a-InGaZnO4 cooled at a rate of 270 × 10¹² K/s, Zn atom (bonded to 5 O; to 4 O without the defect; 2.45 Å from the defect) at interstitial H (charge -1; as a hydroxyl; nearest metals Zn at 2.4 Å, Zn at 2.4 Å, In at 2.5 Å, Ga at 2.6 Å and In at 2.6 Å)
functional: LAK on r2SCAN geometries
remark: such values missed their lab check; a learned potential made the glass; metals trap two of the electrons, and in HSE06 such forms are almost never as stable as charge +1
quadrupole coupling C_Q of ⁶⁷Zn: -17.4 MHz